Within PBEsol, a neutral O vacancy in AmO$_2$ in No. 225 (24-atom supercell) is found to have an average outward movement of the atoms coordinating the defect site of 0.068 Å and a largest displacement of a host atom of 0.158 Å. A Bi dopant on a Sb site (site 2 of 2) in Ga$_3$PAsSb in No. 8 (dopant: Bi, 25%) was studied in MS0, where its calculated highest occupied to lowest unoccupied eigenvalue gap equals 0.000 eV. Within r2SCAN+rVV10, a Sn dopant on a Ge site (site 2 of 2) in BeZnGe$_2$N$_4$ in No. 82 (substituted fraction x = 1/10) is found to have a substitution energy of 1.11 eV. Within LDA, WReS$_2$Se$_2$ in No. 8 is found to have a N(E) within ~0.2 eV of E$_F$ of 0.383 states/eV per atom. Within PET-OMat-S (machine-learned potential), Sr4Pd3AuZn4 in Pm is found to have a bulk modulus B of 49 GPa. Within PBEsol+U, V$_5$B$_2$Ge in No. 140 is found to have a N(E) within ~0.4 eV of E$_F$ of 0.461 states/eV per atom. Within GW (G0W0 from r2SCAN), PtN$_2$ in No. 205 is found to have a calculated largest spacing between adjacent energy levels near the Fermi level of 2.146 eV and a calculated highest occupied to lowest unoccupied eigenvalue gap of 2.146 eV. A Sn dopant on a Cu site in CuAlTe$_2$ in No. 122 (substituted fraction x = 1/10) was studied in HSE06, where its calculated largest spacing between adjacent energy levels near the Fermi level equals 1.764 eV and its calculated highest occupied to lowest unoccupied eigenvalue gap equals 0.000 eV. In the lab, undoped CuAlTe2 (I-42d) shows a band gap of 2.06 eV. A (110)-oriented slab of TiAuZn$_2$ (thickness ≈ 9 Å) was studied in rVV10, where its N(E) within ~0.2 eV of E$_F$ equals 0.646 states/eV per atom. Ba3As2O2Se6 in P-3m1 was studied in r²SCAN, where its E$_f$ equals -1.48 eV per atom. A Ga dopant on a Si site (site 2 of 4) in WSi$_4$C$_5$ in No. 156 (substituted fraction x = 1/16) was studied in GFN1-xTB (tight binding), where its N(E) within ~0.4 eV of E$_F$ equals 0.215 states/eV per atom. Within PBEsol, Pb substituting for Al in Heusler TiCo2Al in Fm-3m (1 in 8) is found to have a substitution energy of 2.52 eV.